- amorphous MgAl2O4, reaction Mg-O + H2O → Mg-OH + H-O of one molecule with one Mg-O bond, mean over 3 typical bonds: PBE0-D3(BJ) on r2SCAN+rVV10 geometries (remark: the same calculation in r2SCAN+rVV10 missed its lab check on reaction energies; a learned potential made the glass; the search is unsure in glasses with a metal; at some sites the attacked bond doesn't fully break) net reaction energy E_rxn (reference: molecule in vacuum and empty glass matrix, negative values favorable) 0.51 eV
- Ge(111), with one H on each top Ge atom, etch step (*Ge)3GeH + HF(g) + H2O(g) → (*Ge)3GeF + H2(g) + H2O(g) (HF replacing H, with H2O as the proton's relay), 1.25 nm² cell: transition-state theory on r2SCAN+rVV10 (remark: this method missed its lab check on barriers) common logarithm of the rate coefficient in s⁻¹ for crossing the barrier from the adsorbed state at 25 °C -10.4, common logarithm of the rate coefficient in s⁻¹ for crossing the barrier from the adsorbed state at 250 °C -1.5, common logarithm of the rate coefficient in s⁻¹ for crossing the barrier from the adsorbed state at 600 °C 3.3
- CHCHCHC* dissociation into CCHCHC* and H* on the Si-terminated C49-TiSi2(021) surface (a < c < b): RPBE//rev-vdW-DF2 (remark: not checked against measurements) surface reaction energy ΔE, each adsorbate in its own cell -0.06 eV
- aluminum substituting for nickel at the Σ5 (310)[001] symmetric tilt grain boundary in fluorite NiSi2, 1 solute atom per 0.92 nm²: GGA-PBEsol (remark: not checked against measurements; the fracture surfaces are metastable; the cut leaves faces that lie above the crystal's plain ones) Rice-Wang change in work of separation per solute atom, solute left in its as-cleaved position (negative if embrittling) -0.31 eV